Simulation summary

[r²SCAN+rVV10 with independent particles and HSE06's gap] Hg3ZrSe2Br6 (C2/c): α(589 nm) = 0.00 per μm
[r2SCAN meta-GGA] LaCdSbO (P4/nmm): formation energy per atom = -1.92 eV atom⁻¹